Simulation summary

compound  symmetry  functional  remark  net magnetic moment [μB per atom]
Ba$_{3}$Sr$_{2}$Cl$_{10}$  R$\bar{3}$m, no. 166  HSE  -  0.0
PbS$_{3}$  Aea2, no. 41  r2SCAN+rVV10  -  0.0
LiFeGeO$_{4}$  R3, no. 146  HSE  the magnetic order is undecided  0.0
KSnSb  P6$_{3}$mc, no. 186  r²SCAN  -  0.0
mcbirneyite (Cu$_{3}$V$_{2}$O$_{8}$)  -  r2SCAN+U  -  0.0
CaNd$_{2}$Ta$_{2}$N$_{6}$  I4/mmm, no. 139  r²SCAN  4f moments left out  0.0
HgP  R$\bar{3}$m, no. 166  r²SCAN  -  0.0
BaNi$_{2}$Cu$_{3}$  P6/mmm, no. 191  r²SCAN  -  0.0
Ba$_{4}$Sr$_{2}$Y$_{3}$Sb$_{3}$O$_{18}$  P1, no. 1  r²SCAN  -  0.0
Er$_{3}$Co$_{2}$Ge$_{4}$  C2/m, no. 12  r²SCAN  4f moments left out  0.0
SnVO4  P-1  r2SCAN+U  the magnetic order is undecided  0.2
Hg$_{2}$SnSe$_{4}$  I$\bar{4}$, no. 82  r2SCAN+rVV10  -  0.0
NaTiF4  Pbcn  r2SCAN+U+rVV10  -  0.0
Cs3OBr  P63/mmc  r2SCAN+rVV10  -  0.0
Zr$_{4}$Zn$_{2}$O  Pbam, no. 55  r²SCAN  -  0.0
BaSrMgSi$_{2}$O$_{7}$  P2$_{1}$, no. 4  r²SCAN  -  0.0